{"formula": "Pb2HfRuO6", "sg": "I4/m", "case": "+1.2% biaxial strain in the (110) plane", "xc": "DFT (PBE)", "electronic DOS in a window of about ±0.2 eV centered on the Fermi energy [states/eV per atom]": 0.289, "spin polarisation in the vicinity of the Fermi level [%]": -96.92, "max. atomic spin moment ms [Bohr magnetons]": 1.417}
{"formula": "WSiC₂", "sg": "No. 156", "case": "(0001) biaxial strain, ε = -2%", "xc": "DFT (PBE)", "electronic DOS in a window of about ±0.2 eV centered on the Fermi energy [states/eV per atom]": 0.410, "strain energy [meV/atom]": 14.06, "average of the two in-plane principal stresses (tension taken as positive) [GPa]": -9.995}
{"formula": "HfZrSiGe", "sg": "No. 25", "xc": "r²SCAN+rVV10", "electronic DOS in a window of about ±0.2 eV centered on the Fermi energy [states/eV per atom]": 0.370}
{"formula": "AlRuCo₂", "sg": "No. 225", "case": "in the unit cell of Co₂FeAl", "xc": "DFT (PBEsol)", "electronic DOS in a window of about ±0.2 eV centered on the Fermi energy [states/eV per atom]": 0.874, "Fermi velocity averaged over the Fermi surface [10⁵ m/s]": 2.382, "spin polarisation in the vicinity of the Fermi level [%]": -32.88, "max. atomic spin moment ms [Bohr magnetons]": 1.360, "Drude ħω_p (rms average over x, y and z) [eV]": 4.378, "direction-averaged ρλ [10⁻¹⁶ Ω m²]": 8.956}
{"formula": "Al₃Ni₂Co₂", "sg": "No. 166", "xc": "DFT (PBE)", "electronic DOS in a window of about ±0.2 eV centered on the Fermi energy [states/eV per atom]": 1.096, "spin polarisation in the vicinity of the Fermi level [%]": -44.95, "max. atomic spin moment ms [Bohr magnetons]": 1.138}
{"formula": "FeMnPb₂O₆", "sg": "No. 123", "xc": "DFT-LDA", "electronic DOS in a window of about ±0.2 eV centered on the Fermi energy [states/eV per atom]": 0.439, "spin polarisation in the vicinity of the Fermi level [%]": 27.76, "max. atomic spin moment ms [Bohr magnetons]": 2.595}
{"formula": "SnVSe₄", "case": "two-dimensional (2D) nanosheet", "xc": "DFT (PBEsol)", "electronic DOS in a window of about ±0.2 eV centered on the Fermi energy [states/eV per atom]": 0.415, "max. atomic spin moment ms [Bohr magnetons]": 0.429}
{"formula": "MoTa", "sg": "No. 166", "xc": "TPSS", "electronic DOS in a window of about ±0.2 eV centered on the Fermi energy [states/eV per atom]": 0.896}
{"formula": "Zn₄SSeTe₂", "sg": "No. 123", "xc": "DFT (PBE)", "electronic DOS in a window of about ±0.2 eV centered on the Fermi energy [states/eV per atom]": 0.325}
{"formula": "PdCuAuSn", "sg": "Pmm2", "xc": "RPBE", "electronic DOS in a window of about ±0.2 eV centered on the Fermi energy [states/eV per atom]": 0.370}
{"formula": "TiZrW₂N₄", "sg": "No. 65", "case": "P = 2 GPa", "xc": "DFT (PBEsol)", "electronic DOS in a window of about ±0.2 eV centered on the Fermi energy [states/eV per atom]": 0.487}
{"formula": "Cd₂Sn₂Se₃Te", "sg": "No. 47", "xc": "DFT-LDA", "electronic DOS in a window of about ±0.2 eV centered on the Fermi energy [states/eV per atom]": 0.190}
{"formula": "BiZnF₆", "sg": "No. 148", "case": "[0001] axis strained by +2.4%, remaining dimensions unchanged", "xc": "DFT (PBE)", "electronic DOS in a window of about ±0.2 eV centered on the Fermi energy [states/eV per atom]": 0.256, "strain energy [meV/atom]": 1.279, "uniaxial stress (+ tensile, − compressive) [GPa]": 1.067}
{"formula": "B2 ZnAu", "sg": "No. 221", "xc": "BLYP", "electronic DOS in a window of about ±0.2 eV centered on the Fermi energy [states/eV per atom]": 0.238, "Fermi velocity averaged over the Fermi surface [10⁵ m/s]": 15.89}
{"formula": "Al₃Ag", "sg": "No. 65", "xc": "DFT (PBEsol)", "electronic DOS in a window of about ±0.2 eV centered on the Fermi energy [states/eV per atom]": 0.346, "Fermi velocity averaged over the Fermi surface [10⁵ m/s]": 10.38}
{"formula": "SbPS₄", "sg": "No. 156", "xc": "SCAN", "electronic DOS in a window of about ±0.2 eV centered on the Fermi energy [states/eV per atom]": 0.481}
{"formula": "MoReS4", "sg": "R3m", "xc": "r²SCAN+rVV10", "remark": "doubtful: the average over energy may be far from the value at the Fermi level itself, and can even change the other way", "electronic DOS in a window of about ±0.2 eV centered on the Fermi energy [states/eV per atom]": 0.653}
{"formula": "BiCuSe₂", "sg": "No. 156", "xc": "DFT (PBEsol)", "electronic DOS in a window of about ±0.2 eV centered on the Fermi energy [states/eV per atom]": 0.433}
{"formula": "Ag₂Mg", "sg": "No. 63", "case": "P = 12 GPa", "xc": "PW91", "electronic DOS in a window of about ±0.2 eV centered on the Fermi energy [states/eV per atom]": 0.296}
{"formula": "NiIrCl6", "sg": "C2", "xc": "PBE+D3(BJ)", "electronic DOS in a window of about ±0.2 eV centered on the Fermi energy [states/eV per atom]": 0.639, "spin polarisation in the vicinity of the Fermi level [%]": 82.29, "max. atomic spin moment ms [Bohr magnetons]": 1.157}
{"formula": "ordered Zr₀.₅Ti₀.₅N", "sg": "No. 166", "xc": "BLYP", "electronic DOS in a window of about ±0.2 eV centered on the Fermi energy [states/eV per atom]": 0.395}
{"formula": "ordered CoSi₀.₅Ge₀.₅", "sg": "No. 123", "xc": "DFT (PBEsol)", "electronic DOS in a window of about ±0.2 eV centered on the Fermi energy [states/eV per atom]": 0.844, "Fermi velocity averaged over the Fermi surface [10⁵ m/s]": 2.789, "spin polarisation in the vicinity of the Fermi level [%]": -52.20, "max. atomic spin moment ms [Bohr magnetons]": 0.602}
{"formula": "MnSe", "sg": "No. 194", "case": "P = 16 GPa", "xc": "revPBE", "remark": "not the ground state", "electronic DOS in a window of about ±0.2 eV centered on the Fermi energy [states/eV per atom]": 0.819, "Fermi velocity averaged over the Fermi surface [10⁵ m/s]": 3.154, "spin polarisation in the vicinity of the Fermi level [%]": -14.39, "max. atomic spin moment ms [Bohr magnetons]": 2.290}
{"formula": "ordered GaTe₀.₅S₀.₅", "sg": "No. 166", "xc": "DFT (r2SCAN)", "electronic DOS in a window of about ±0.2 eV centered on the Fermi energy [states/eV per atom]": 0.424, "Fermi velocity averaged over the Fermi surface [10⁵ m/s]": 8.394}